Simulation summary

Formula	Symmetry	experimental value	Theory	Bulk modulus K [GPa]
zinc orthoarsenite	Pbam	-	DFT-r2SCAN	54
zirconia	Pca21	ZrO2 (phase not stated): bulk modulus = 212 GPa	DFT-r2SCAN	205
In4 Ni1 Sr1	Cmcm	-	r²SCAN+rVV10	60
Na3 S8 Sn4	C2/m	-	r²SCAN+rVV10	35
Ba1 P4 Pd2	I4/mmm	-	DFT-r2SCAN	96
Hf24InSi15	Imm2	-	DFT-r2SCAN	147
wolframite-type ScTaO4	P2/c	-	DFT-r2SCAN	190
Hf2Ti3Ge4	P21/c	-	DFT-r2SCAN	145